DFT results

Cs2Rb3H5 (C2/m)
functional: r2SCAN
mass per unit volume: 2.956 g/cm3
mean distance to the closest neighbouring atom: 2.912 Å
length of lattice vector a: 15.32 Å
unit-cell parameter b: 4.307 Å
lattice parameter c: 11.04 Å
β angle of the conventional unit cell: 125.7 degrees

Al4Se3S (Cm)
functional: r2SCAN+D3(BJ)
mass per unit volume: 3.243 g/cm3
mean distance to the closest neighbouring atom: 2.393 Å
length of lattice vector a: 16.45 Å
unit-cell parameter b: 3.697 Å
lattice parameter c: 6.399 Å
β angle of the conventional unit cell: 97.34 degrees

Ag2ICl (P4/mmm)
functional: PBEsol
mass per unit volume: 6.598 g/cm3
mean distance to the closest neighbouring atom: 2.820 Å
average distance d_avg from Cl to the 6 nearest atoms: 2.876 Å
average distance d_avg from I to the 6 nearest atoms: 2.876 Å

Ag2Pd3Zn (P4/mmm)
functional: r2SCAN
mass per unit volume: 10.83 g/cm3
mean distance to the closest neighbouring atom: 2.689 Å
length of lattice vector a: 2.938 Å
lattice parameter c: 10.67 Å
⟨d⟩ from the Ag site to its 14 NNs: 2.962 Å

Li6OTe2 (Fm-3m)
functional: HSE06
mass per unit volume: 3.328 g/cm3
mean distance to the closest neighbouring atom: 2.112 Å
length of lattice vector a: 8.547 Å
mean first-shell distance ⟨R⟩ for the Li site: 1.848 Å

Ti2W3C2N3 (P-6m2)
functional: r2SCAN
mass per unit volume: 11.62 g/cm3
mean distance to the closest neighbouring atom: 2.142 Å
length of lattice vector a: 2.901 Å
lattice parameter c: 13.99 Å
⟨d⟩ from the Ti site to its 6 NNs: 2.196 Å

Sc2InGaN4 (Pm)
functional: HSE06
mass per unit volume: 4.981 g/cm3
mean distance to the closest neighbouring atom: 2.032 Å
length of lattice vector a: 5.320 Å
unit-cell parameter b: 3.447 Å
lattice parameter c: 6.006 Å
β angle of the conventional unit cell: 90.07 degrees

Al5N2PAs2 (R3m)
functional: r2SCAN
mass per unit volume: 3.359 g/cm3
mean distance to the closest neighbouring atom: 2.129 Å
length of lattice vector a: 3.617 Å
lattice parameter c: 45.00 Å
mean first-shell distance ⟨R⟩ for the Al site: 2.214 Å

Ga4BAs3Sb2 (R3m)
functional: r2SCAN
mass per unit volume: 5.391 g/cm3
mean distance to the closest neighbouring atom: 2.399 Å
length of lattice vector a: 4.038 Å
lattice parameter c: 49.61 Å
⟨d⟩ from the Ga site to its 4 NNs: 2.518 Å

Nb3Al5 (Fmm2)
functional: r2SCAN
mass per unit volume: 5.155 g/cm3
mean distance to the closest neighbouring atom: 2.774 Å
length of lattice vector a: 6.056 Å
unit-cell parameter b: 7.343 Å
lattice parameter c: 11.99 Å
⟨d⟩ from the Nb site to its 12 NNs: 2.884 Å

Sr2YLaIr (P4/mmm)
functional: r2SCAN
mass per unit volume: 5.070 g/cm3
mean distance to the closest neighbouring atom: 3.099 Å
length of lattice vector a: 5.964 Å
lattice parameter c: 5.481 Å
⟨d⟩ from the Y site to its 12 NNs: 4.106 Å

Zr5WC3 (P3m1)
functional: r2SCAN
mass per unit volume: 7.619 g/cm3
mean distance to the closest neighbouring atom: 2.262 Å
length of lattice vector a: 3.267 Å
lattice parameter c: 15.94 Å
⟨d⟩ from the Zr site to its 3 NNs: 2.293 Å

ScC2 (P6/mmm)
functional: PBEsol
mass per unit volume: 4.675 g/cm3
mean distance to the closest neighbouring atom: 1.878 Å
length of lattice vector a: 2.758 Å
lattice parameter c: 3.719 Å
⟨d⟩ from the C site to its 3 NNs: 1.592 Å

Y4Te3SeS3 (C2)
functional: r2SCAN
mass per unit volume: 4.844 g/cm3
mean distance to the closest neighbouring atom: 2.762 Å
length of lattice vector a: 6.800 Å
unit-cell parameter b: 13.91 Å
lattice parameter c: 6.816 Å
β angle of the conventional unit cell: 103.8 degrees

Ta4NbBi (Amm2)
functional: r2SCAN
mass per unit volume: 14.99 g/cm3
mean distance to the closest neighbouring atom: 2.861 Å
length of lattice vector a: 3.557 Å
unit-cell parameter b: 4.640 Å
lattice parameter c: 13.77 Å
average distance d_avg from Nb to the 8 nearest atoms: 2.893 Å

In5GaAs6 (C222)
functional: r2SCAN
mass per unit volume: 5.510 g/cm3
mean distance to the closest neighbouring atom: 2.573 Å
length of lattice vector a: 6.035 Å
unit-cell parameter b: 18.09 Å
lattice parameter c: 6.036 Å
⟨d⟩ from the As site to its 4 NNs: 2.614 Å

Ag3In (P-6m2)
functional: r2SCAN
mass per unit volume: 9.650 g/cm3
mean distance to the closest neighbouring atom: 2.901 Å
length of lattice vector a: 3.052 Å
lattice parameter c: 9.351 Å
⟨d⟩ from the In site to its 12 NNs: 3.017 Å

RbCdYBrCl5 (P1)
functional: HSE06
mass per unit volume: 2.921 g/cm3
mean distance to the closest neighbouring atom: 2.733 Å
length of lattice vector a: 6.918 Å
unit-cell parameter b: 6.981 Å
lattice parameter c: 7.354 Å
average distance d_avg from Br to the 2 nearest atoms: 2.789 Å

B5P3AsSb (R3m)
functional: r2SCAN
mass per unit volume: 4.285 g/cm3
mean distance to the closest neighbouring atom: 2.000 Å
length of lattice vector a: 3.350 Å
lattice parameter c: 41.10 Å
⟨d⟩ from the B site to its 4 NNs: 2.054 Å

Al7Sn3 (C2/m)
functional: PBEsol
mass per unit volume: 4.614 g/cm3
mean distance to the closest neighbouring atom: 2.938 Å
length of lattice vector a: 15.65 Å
unit-cell parameter b: 4.095 Å
lattice parameter c: 6.312 Å
β angle of the conventional unit cell: 104.2 degrees

TiTaCu2 (P2/m)
functional: PBEsol
mass per unit volume: 10.25 g/cm3
mean distance to the closest neighbouring atom: 2.695 Å
length of lattice vector a: 4.660 Å
unit-cell parameter b: 2.707 Å
lattice parameter c: 4.822 Å
β angle of the conventional unit cell: 108.6 degrees

Ca4ScGa5O13 (I-4)
functional: r2SCAN
remark: doubtful: the cells may differ in a second way, such as a distortion that only some of them made, so their differences needn't come from the stated change
mass per unit volume: 3.589 g/cm3
length of lattice vector a: 8.899 Å
lattice parameter c: 8.902 Å

Ni2In-type strontium fluoride
functional: r2SCAN
mass per unit volume: 4.965 g/cm3
mean distance to the closest neighbouring atom: 2.517 Å
length of lattice vector a: 4.135 Å
lattice parameter c: 5.674 Å
shortest interatomic distance involving Sr: 2.387 Å
experiment: SrF2 (Fm-3m): density = 4.24 g/cm³ (293 K)

CuRhSe2 (R-3m)
functional: r2SCAN
mass per unit volume: 7.863 g/cm3
mean distance to the closest neighbouring atom: 2.556 Å
length of lattice vector a: 3.636 Å
lattice parameter c: 17.95 Å
⟨d⟩ from the Cu site to its 6 NNs: 2.623 Å

LaAg2Ga2 (I4/mmm)
functional: r2SCAN
mass per unit volume: 7.790 g/cm3
mean distance to the closest neighbouring atom: 2.714 Å
length of lattice vector a: 4.489 Å
lattice parameter c: 10.45 Å
⟨d⟩ from the Ga site to its 5 NNs: 2.601 Å

Fr4BiAsSb4 (Fmm2)
functional: r2SCAN
mass per unit volume: 5.378 g/cm3
mean distance to the closest neighbouring atom: 3.231 Å
length of lattice vector a: 10.34 Å
unit-cell parameter b: 11.57 Å
lattice parameter c: 17.17 Å
mean first-shell distance ⟨R⟩ for the Sb site: 2.713 Å

Pt2Si2S3O3 (Cm)
functional: r2SCAN+rVV10
mass per unit volume: 5.989 g/cm3
mean distance to the closest neighbouring atom: 1.896 Å
length of lattice vector a: 12.51 Å
unit-cell parameter b: 3.165 Å
lattice parameter c: 8.719 Å
β angle of the conventional unit cell: 108.5 degrees

LuLiSSe (R-3m)
functional: r2SCAN
mass per unit volume: 5.719 g/cm3
mean distance to the closest neighbouring atom: 2.595 Å
length of lattice vector a: 4.265 Å
lattice parameter c: 32.40 Å
⟨d⟩ from the Li site to its 7 NNs: 2.787 Å

PtAl6Si2 (P-62m)
functional: r2SCAN
mass per unit volume: 4.743 g/cm3
mean distance to the closest neighbouring atom: 2.536 Å
length of lattice vector a: 6.634 Å
lattice parameter c: 3.795 Å
⟨d⟩ from the Pt site to its 9 NNs: 2.570 Å

ZrIrSb (F-43m), -3.6% biaxial strain in the (001) plane
functional: r2SCAN
mass per unit volume: 11.03 g/cm3
mean distance to the closest neighbouring atom: 2.709 Å
shortest Sb nearest-neighbour distance: 2.709 Å
longest Sb–neighbour distance in the first coordination sphere: 2.709 Å
out-of-plane strain normal to (001): 3.468 %

Ga4As3Sb (P-4m2)
functional: r2SCAN
mass per unit volume: 5.364 g/cm3
mean distance to the closest neighbouring atom: 2.490 Å
length of lattice vector a: 4.095 Å
lattice parameter c: 11.54 Å
⟨d⟩ from the Ga site to its 4 NNs: 2.506 Å

K2NaLiZn2S4 (C222)
functional: r2SCAN
mass per unit volume: 2.795 g/cm3
mean distance to the closest neighbouring atom: 2.598 Å
length of lattice vector a: 5.729 Å
unit-cell parameter b: 13.29 Å
lattice parameter c: 5.731 Å
⟨d⟩ from the S site to its 4 NNs: 2.446 Å